Within ωB97M-V//ωB97X-D3(BJ), gaseous Sn(NMe2)3 (name: tris(dimethylamido)tin) (remark: not checked against measurements) is found to have a vertical ionization energy of 6.82 eV, an adiabatic ionization energy of 6.28 eV, a vertical electron affinity of 1.54 eV, an adiabatic electron affinity of 2.31 eV and an anion vertical detachment energy of 2.72 eV.
the gas-phase reaction Y(OMe)3 → Y(OMe)2 + OMe was studied in a collision-limit estimate on r2SCAN-D4//PBE0-D3(BJ) (remark: not checked against measurements), where its log10 of an upper bound on the high-pressure rate constant in s⁻¹ (200 °C) equals -30.3, its log10 of an upper bound on the high-pressure rate constant in s⁻¹ (300 °C) equals -21.9 and its log10 of an upper bound on the high-pressure rate constant in s⁻¹ (400 °C) equals -16.0.
The reaction Ti(NMe2)4 → Ti(NMe2)3* + NMe2* (Ti(NMe2)4 = tetrakis(dimethylamido)titanium) on a-HfO₂ with an OH site density of 6.7 sites/nm² (1.19 nm² cell) was studied in r2SCAN+rVV10 (remark: this method missed its lab check on barriers; a lower path may exist; includes a rearrangement of the surface; one patch of a glass that a learned potential made), where its activation barrier (from the adsorbed state) equals 1.07 eV.
Within RPBE ΔSCF on r2SCAN+rVV10 geometries, a C atom (in C8H10O2Ru; bonded to 3 H and C; 3.3 Å above the adsorbate-free surface's top heavy atom) of the adsorbed product of the step Ru(dmbd)(CO)3 → Ru(dmbd)(CO)2* + CO* (dmbd = 2,3-dimethylbutadiene) on bare TiN(100) (coverage 0.86 per nm²) (remark: its lab check passed, but had no case like this; the product may have lower forms) is found to have a core-level C 1s binding energy (from the Fermi level, calibrated to one measured line) of 285.33 eV.
the Al + Co system (two neutral atoms in free space) (lowest electronic state found, spin-unrestricted) was studied in scalar-relativistic r2SCAN, where its expectation value of S² (1.6 Å apart) equals 2.10, its expectation value of S² (1.8 Å apart) equals 2.22 and its expectation value of S² (2 Å apart) equals 2.15.
Within r2SCAN meta-GGA, polar o-phase ZrO₂ (Pca2_1) doped with Ca on 3.12% of cation sites, with 1.56% of the O sites vacant for charge compensation and a further 3.12% vacant uncompensated (stress-free, one quasi-random Zr31CaO61 cell, single domain, axis 1 the long one and 3 along the polarization as counted from fluorite) (remark: not checked against measurements) is found to have an elastic constant C11 of 331 GPa, an elastic constant C22 of 360 GPa, an elastic constant C33 of 356 GPa, an elastic constant C23 of 123 GPa, an elastic constant C13 of 106 GPa and an elastic constant C12 of 134 GPa.
Ta in place of one Al atom 4.7 Å below the Al-terminated θ-CuAl2(001) surface was studied in r2SCAN+rVV10 on rescaled rev-vdW-DF2 geometries (remark: the same calculation in rev-vdW-DF2 missed its lab check on pure metals), where its substitution energy (Ta taken from solid Ta, Al returned to solid Al) equals 0.36 eV.
Within DD-PBE0 on r2SCAN geometries, interstitial Ag in amorphous SiO₂ (charge -1, Fermi level at mid-gap, mean over cells' lowest sites) (remark: not checked against measurements; a learned potential made the glass) is found to have a solution energy (against a free Ag atom) of 3.19 eV.